Simulation summary

| formula | symmetry | theory | remark | E$_{form}$ [eV/atom] |
|---|---|---|---|---|
| HfVO$_{4}$ | Pmn2$_{1}$ | LAK | doubtful: it includes the strain energy of another functional's geometry | -3.3 |